- CoCrCl₆ (cobalt chromium chloride), 2D sheet, uniaxial Δa/a_0 = +1%, with a the shortest lattice vector: PBEsol VBM depth below vacuum 6.4 eV